First-principles data

[r2SCAN meta-GGA] monoclinic Si2GeAl [#8]: average distance from the Al site to its 8 nearest neighbors = 2.761 angstrom
[r2SCAN meta-GGA] monoclinic aluminum niobate [#13]: average distance from the Al site to its 8 nearest neighbors = 2.180 angstrom